First-principles data

Task: estimate the PBEsol result for orthorhombic TiNbMoCo [Imm2, orthorhombic] (remark: without LO-TO splitting).
Answer: top zone-centre optical mode 284 cm-1